At the LAK on r²SCAN geometries level, an O atom (bonded to 3 In and 1 Ga; to 2 In and 1 Ga without the defect; 2.51 Å from the defect) at interstitial H (charge -1; as H on metal; nearest metals In at 1.9 Å, In at 2.0 Å, Ga at 2.8 Å, Ga at 3.0 Å and In at 3.5 Å) in a-In–Ga–Zn–O with cation ratio In:Ga:Zn = 3:2:1 (remark: such values missed their lab check; a learned potential made the glass; the structure isn't a minimum in HSE06; usually not the lowest form at this charge) shows a ¹⁷O quadrupolar coupling constant C_Q of -2.77 MHz. At the HSE06 on r²SCAN geometries level, an O atom (bonded to 1 In and 3 Zn; 2.93 Å from the defect) at an O vacancy holding one H (charge -1; as H on metal; the missing O was bonded to 2 Ga and 1 Zn; nearest metals Zn at 1.6 Å, Ga at 1.8 Å, Ga at 1.9 Å, Zn at 3.2 Å and In at 3.3 Å) in InGaZnO4 (amorphous) (remark: such values missed their lab check; a learned potential made the glass; it may ionize in a larger cell; metals trap two of the electrons, and in HSE06 such forms are almost never as stable as charge +1) shows a ¹⁷O quadrupolar coupling constant C_Q of -2.03 MHz. At the r²SCAN level, an O atom (bonded to 3 In and 1 Ga; 3.23 Å from the defect) at an O vacancy (charge 0; the missing O was bonded to 3 In and 1 Zn; nearest metals In at 1.9 Å, In at 2.0 Å, In at 2.4 Å, Zn at 2.7 Å and Ga at 3.6 Å) in a-In–Ga–Zn–O with cation ratio In:Ga:Zn = 4:1:1 (remark: such values missed their lab check; a learned potential made the glass; it may ionize in a larger cell) shows a ¹⁷O quadrupolar coupling constant C_Q of -2.05 MHz and a η (EFG) of 0.61. According to r²SCAN with semicore states, an O atom (bonded to 1 In and 2 Ga at 1.85 to 2.17 Å) in amorphous In-Ga-Zn oxide (In:Ga:Zn = 5:1:6) (defect-free, quenched sample 3) (remark: such values missed their lab check; a learned potential made the glass) has a ¹⁷O quadrupolar coupling constant C_Q of 5.68 MHz. At the r²SCAN level, an O atom (bonded to 1 In and 2 Ga; 3.38 Å from the defect) at an O vacancy (charge +2; the missing O was bonded to 2 In, 1 Ga and 1 Zn; nearest metals Ga at 2.1 Å, In at 2.3 Å, Zn at 2.5 Å, In at 2.7 Å and Ga at 3.6 Å) in a-In–Ga–Zn–O with cation ratio In:Ga:Zn = 1:3:2 (remark: such values missed their lab check; a learned potential made the glass; includes a lasting rearrangement of the glass) shows a ¹⁷O quadrupolar coupling constant C_Q of 4.35 MHz and a η (EFG) of 0.27. At the LAK on r²SCAN geometries level, an O atom (bonded to 1 In and 3 Zn; 3.25 Å from the defect) at an O vacancy (charge +2; the missing O was bonded to 3 In and 2 Zn; nearest metals In at 2.5 Å, In at 2.5 Å, Zn at 2.5 Å, In at 2.6 Å and Zn at 2.7 Å) in amorphous In-Zn-O with In:Zn = 1:5 (remark: such values missed their lab check; a learned potential made the glass; the sign means little, as η is near 1) shows a ¹⁷O quadrupolar coupling constant C_Q of 2.30 MHz. At the r²SCAN with semicore states level, an O atom (bonded to 2 In and 1 Zn at 1.99 to 2.12 Å) in amorphous In-Zn-O with In:Zn = 1:1 (no defects, quench #1) (remark: such values missed their lab check; a learned potential made the glass; the sign means little, as η is near 1) shows a ¹⁷O quadrupolar coupling constant C_Q of -3.43 MHz. At the LAK on r²SCAN geometries level, an O atom (bonded to 1 In and 2 Ga; 3.06 Å from the defect) at an O vacancy holding one H (charge +1; as H on metal; the missing O was bonded to 1 In, 2 Ga and 1 Zn; nearest metals Zn at 1.9 Å, In at 2.0 Å, Ga at 2.4 Å, Ga at 2.9 Å and Ga at 3.2 Å) in a-In–Ga–Zn–O with cation ratio In:Ga:Zn = 1:2:1 (remark: such values missed their lab check; a learned potential made the glass; includes a lasting rearrangement of the glass) shows a ¹⁷O quadrupolar coupling constant C_Q of 5.37 MHz.